Computed values

compound & case & functional & remark & result \\
\hline
reaction Al(acac)Cl2* → AlCl2* + acac* on Al/Cu-terminated η2-CuAl(001) (axes b < c < a) & acac: acetylacetonate & RPBE//rev-vdW-DF2 & the saddle has no imaginary mode on a rigid slab; the barrier may be too low, as DFT didn't follow the whole path & activation barrier from the adsorbed reactant 1.39 eV; energy of the transition state relative to the gas-phase reactant 0.90 eV \\
reaction NiCp(NO)* → Ni(Cp)* + NO* on Al/Ni-terminated NiAl(110) precovered with 12.8 Al per nm² & 0.94 nm² surface supercell & RPBE//rev-vdW-DF2 & the surface itself rearranges & activation barrier from the adsorbed reactant 0.76 eV; energy of the transition state relative to the gas-phase reactant -1.01 eV \\
the reaction AlCl3* → AlCl2* + Cl* on Al/Co-terminated CoAl(110) precovered with 3.3 PF3 per nm² & 0.91 nm² cell & optB88-vdW//rev-vdW-DF2 & the same calculation in rev-vdW-DF2 missed its lab check on clean surfaces' barriers; further bonds break past the saddle & activation barrier from the adsorbed reactant 0.39 eV; energy of the transition state relative to the gas-phase reactant -1.53 eV; energy of the transition state less that on the clean surface, both relative to the gas -0.01 eV \\
the reaction MoHCp(CO)3* → MoH(CO)3* + (Cp)* on Mo(110) precovered with 9.1 CO per nm² & 1.75 nm² cell & rev-vdW-DF2 & this method missed its lab check on clean surfaces' barriers; only an estimate, as no saddle converged & activation barrier from the adsorbed reactant 5.22 eV; energy of the transition state relative to the gas-phase reactant 1.08 eV \\